formula & case & functional & remark & result \\
\hline
amorphous SiO$_2$ with 4.1×10¹⁴ OH/cm² & reaction [C5H9O2]* + Ru(tmm)(CO)3 → [C5H9O2]Ru(tmm)(CO)2* + CO (Ru(tmm)(CO)3 = tricarbonyl(trimethylenemethane)ruthenium) at a full inhibitor layer of pivalic acid (bound by tBuCOOH + OH* → C5H9O2* + H2O; 2.8 per nm²), supercell area 1.45 nm², p$_{gas}$ = 10 Pa & transition-state theory on rev-vdW-DF2//r2SCAN+rVV10 & not checked against measurements; an unconfirmed saddle; one patch of a glass that a learned potential made; the slab has a lower form; with estimated vibrations & log10(r$_{net}$ / s⁻¹) per site at 150 °C, competing reactions neglected -20.7; log10(r$_{net}$ / s⁻¹) per site at 250 °C, competing reactions neglected -17.1; log10(r$_{net}$ / s⁻¹) per site at 350 °C, competing reactions neglected -14.6 \\
clean (0001) surface of ruthenium & reaction Hthd → C11H19O2* + H* (by C-H scission; Hthd = 2,2,6,6-tetramethyl-3,5-heptanedione (enol)), supercell area 1.57 nm², p$_{gas}$ = 10 Pa & transition-state theory on r2SCAN+rVV10 & this method missed its lab check on sticking probabilities; assumes that the H is carried off & log10(r$_{net}$ / s⁻¹) per site at 150 °C, competing reactions neglected 4.3; log10(r$_{net}$ / s⁻¹) per site at 250 °C, competing reactions neglected 4.2; log10(r$_{net}$ / s⁻¹) per site at 350 °C, competing reactions neglected 4.2; log10(r$_{net}$ / s⁻¹) per site at 450 °C, competing reactions neglected 4.2 \\
amorphous Si$_3$N$_4$ slab terminated by F (4.3 per nm²) and NH (4.3 per nm²) & reaction Ru(tmm)(CO)3 → RuC7H6O3* (in which the surface's Si-N bond parts; Ru(tmm)(CO)3 = tricarbonyl(trimethylenemethane)ruthenium), supercell area 1.16 nm², p$_{gas}$ = 10 Pa & transition-state theory on rev-vdW-DF2//r2SCAN+rVV10 & this method missed its lab check on sticking probabilities; its edge-sharing tetrahedra may be unusually reactive; one patch of a glass that a learned potential made; the product can fall back, so it assumes a further step that takes 1 s; the slab has a lower form; with estimated vibrations & log10(r$_{net}$ / s⁻¹) per site at 150 °C, competing reactions neglected -16.9; log10(r$_{net}$ / s⁻¹) per site at 250 °C, competing reactions neglected -14.3; log10(r$_{net}$ / s⁻¹) per site at 350 °C, competing reactions neglected -14.0; log10(r$_{net}$ / s⁻¹) per site at 450 °C, competing reactions neglected -13.9 \\
amorphous Al2O3 with 7.2 OH per nm² & reaction O-H* + GeH4 → O-GeH3* + H2, 1.11 nm² cell, gas at 10 Pa & transition-state theory on rev-vdW-DF2//r2SCAN+rVV10 & this method missed its lab check on sticking probabilities; a higher saddle may lie on the way; a lower path may exist; includes a surface proton's move; one patch of a glass that a learned potential made; other bonds change too; the slab has a lower form & log10(r$_{net}$ / s⁻¹) per site at 150 °C, competing reactions neglected -14.9; log10(r$_{net}$ / s⁻¹) per site at 250 °C, competing reactions neglected -11.9; log10(r$_{net}$ / s⁻¹) per site at 350 °C, competing reactions neglected -9.9; log10(r$_{net}$ / s⁻¹) per site at 450 °C, competing reactions neglected -8.4 \\
clean (110) surface of tungsten & reaction [CHO2]* + HfCp(NMe2)3 → NMe2* + [CHO2]Hf(C5H5)(NMe2)2* (HfCp(NMe2)3 = (cyclopentadienyl)tris(dimethylamido)hafnium) at a full inhibitor layer of HCOOH (bound by HCOOH → CHO2* + ½ H2; 7.4 per nm²), supercell area 1.48 nm², p$_{gas}$ = 10 Pa & transition-state theory on optB88-vdW//r2SCAN+rVV10 & not checked against measurements; from a constrained structure, not a true saddle; the final products' energy is unknown; with estimated vibrations & log10(r$_{net}$ / s⁻¹) per site at 150 °C, competing reactions neglected -55.3; log10(r$_{net}$ / s⁻¹) per site at 250 °C, competing reactions neglected -46.1; log10(r$_{net}$ / s⁻¹) per site at 350 °C, competing reactions neglected -39.8 \\
amorphous HfO$_2$ with 6.7×10¹⁴ OH/cm² & reaction [C2H5O]* + MoO2Cl2 → Cl* + [C2H5O]MoO2Cl at a full inhibitor layer of ethanol (bound by EtOH + OH* → C2H5O* + H2O; 5.9 per nm²), supercell area 1.19 nm², p$_{gas}$ = 10 Pa & transition-state theory on HSE06-D3(BJ)//r2SCAN+rVV10 & not checked against measurements; from a constrained structure, not a true saddle; in the adsorbed product the ligand only bridges to the surface; one patch of a glass that a learned potential made; the constraint may raise the top; with estimated vibrations & log10(r$_{net}$ / s⁻¹) per site at 250 °C, competing reactions neglected 2.0; log10(r$_{net}$ / s⁻¹) per site at 400 °C, competing reactions neglected 1.4; log10(r$_{net}$ / s⁻¹) per site at 550 °C, competing reactions neglected 1.0 \\